DFT results

We ran ωB97X-D3(BJ) on gaseous HCOOMe⁺ (doublet, cation of: methyl formate) and found that its net Hirshfeld charge on the CH3 fragment is 0.36 e, its lowest O Hirshfeld atomic charge is -0.01 e, its highest q_Hirshfeld among the O atoms is 0.14 e, its net Hirshfeld charge on the CH fragment is 0.52 e, its Hirshfeld ρ_s(CH3 group) is 0.01 and its minimum O atomic spin population (Hirshfeld) is 0.03.
When gaseous nPrCOOH (name: butyric acid) is calculated with ωB97X-D3(BJ), the net Hirshfeld charge on the CH3 fragment is 0.01 e, the least positive Hirshfeld (stockholder) charge carried by any one CH2 group is 0.02 e, the maximum Hirshfeld partial charge among the CH2 groups is 0.05 e, the Hirshfeld partial charge on the carbon bearing no hydrogen is 0.21 e, the net Hirshfeld charge on the OH fragment is 0.00 e and the Hirshfeld partial charge on the oxygen bearing no hydrogen is -0.29 e.
We ran ωB97X-D3(BJ) on gaseous PhNHMe⁺ (doublet, cation of: N-methylaniline) and found that its net Hirshfeld charge on the CH3 fragment is 0.24 e, its net Hirshfeld charge on the NH fragment is 0.18 e, its Hirshfeld partial charge on the carbon bearing no hydrogen is 0.10 e, its least positive Hirshfeld (stockholder) charge carried by any one CH group is 0.08 e, its maximum Hirshfeld partial charge among the CH groups is 0.14 e and its Hirshfeld ρ_s(CH3 group) is 0.05.
We ran ωB97X-D3(BJ) on gaseous nHexNH2⁺ (doublet, cation of: hexylamine) and found that its net Hirshfeld charge on the CH3 fragment is 0.04 e, its least positive Hirshfeld (stockholder) charge carried by any one CH2 group is 0.03 e, its maximum Hirshfeld partial charge among the CH2 groups is 0.24 e, its net Hirshfeld charge on the NH2 fragment is 0.50 e, its Hirshfeld ρ_s(CH3 group) is 0.00 and its lowest Hirshfeld spin population among the CH2 groups is 0.01.
When gaseous MeNH2 (name: methylamine) is calculated with ωB97X-D3(BJ), the net Hirshfeld charge on the CH3 fragment is 0.04 e and the net Hirshfeld charge on the NH2 fragment is -0.04 e.
We ran ωB97X-D3(BJ) on gaseous CH3OO⁻ (singlet, anion of: methylperoxyl radical) and found that its net Hirshfeld charge on the CH3 fragment is -0.14 e, its lowest O Hirshfeld atomic charge is -0.60 e and its highest q_Hirshfeld among the O atoms is -0.26 e.
When gaseous nBuOH (name: 1-butanol) is calculated with ωB97X-D3(BJ), the net Hirshfeld charge on the CH3 fragment is 0.00 e, the least positive Hirshfeld (stockholder) charge carried by any one CH2 group is 0.00 e, the maximum Hirshfeld partial charge among the CH2 groups is 0.07 e and the net Hirshfeld charge on the OH fragment is -0.08 e.
We ran ωB97X-D3(BJ) on gaseous CF3CH2CH3⁺ (doublet, cation of: 1,1,1-trifluoropropane) and found that its net Hirshfeld charge on the CH3 fragment is 0.24 e, its net Hirshfeld charge on the CH2 fragment is 0.27 e, its Hirshfeld partial charge on the carbon bearing no hydrogen is 0.35 e, its Hirshfeld atomic charge of each F is 0.04 e, its Hirshfeld ρ_s(CH3 group) is 0.14 and its Hirshfeld ρ_s(CH2 group) is 0.34.